First-principles data

PBEsol gives the (10-10) surface of hexagonal-diamond Ge (P63/mmc) (13.9 Å film, hydrogen-capped) a distance between the slab's top and bottom atomic planes, not counting H of 11.45 angstrom and a minimum interatomic distance excluding H atoms of 2.445 angstrom.